OFR2 predicts that C15 Cr₂Nb has a formation energy of 0.00 eV per atom. As measured, Cr2Nb (Fd-3m) has a formation enthalpy of -5 kcal/mol (298 K).
AM05 gives Pt₂NiCoZr₄ (Pm) (remark: doubtful: it includes the strain energy of another functional's geometry) a formation energy of -0.72 eV per atom.
BEEF-vdW predicts that Cu3Au-type PbPt₃ has a bulk modulus of 150 GPa.
DFT-PBEsol predicts that lithium niobate-type TiMgO₃ has a median energy of the optical transitions of 6.381 eV.